Simulation summary

PBE predicts that AuAg3 (R-3m) has a density of states within about 0.2 eV of the Fermi level of 0.268 states/eV per atom and a mean Fermi velocity of 13.05 10⁵ m/s.
PBE gives the (010) surface of Si6C3SnGe2 (Cm) (5.4 Å film) a density of states within about 0.2 eV of the Fermi level of 0.435 states/eV per atom.
PBE predicts that the (100) NbWMo surface (Fmm2) (film thickness 8.0 Å) has a density of states within about 0.2 eV of the Fermi level of 1.026 states/eV per atom.
r²SCAN predicts that a two-dimensional (2D) nanosheet of ZrPtS2Te2 (Pm) (1L) has a density of states within about 0.2 eV of the Fermi level of 0.280 states/eV per atom.
PBEsol gives the (110) surface of NiW (P4/mmm) (11.2 Å film) (remark: doubtful) a density of states within about 0.2 eV of the Fermi level of 0.915 states/eV per atom.
PBE predicts that the (110) WMoN surface (Imma) (film thickness 6.0 Å) has a density of states within about 0.2 eV of the Fermi level of 0.931 states/eV per atom.
AM05 gives the (110) L10 PtFe surface (P4/mmm) (film thickness 5.7 Å) a density of states within about 0.2 eV of the Fermi level of 1.014 states/eV per atom, a spin polarisation near the Fermi level of -52.96 % and a largest spin moment on one atom of 3.228 μB.
PBEsol gives the (001) rock salt ScSb surface (film thickness 14.7 Å) a density of states within about 0.2 eV of the Fermi level of 0.187 states/eV per atom.